First-principles data

compound  space group  functional  remark  mixing enthalpy with respect to I4/mcm InGaS2 and I4/mcm NaGaS2 [meV per atom]
NaInGa2S4  #87  PET-OMat-S (machine-learned potential)  doubtful: the cell and its end members may not have kept one structure  59.02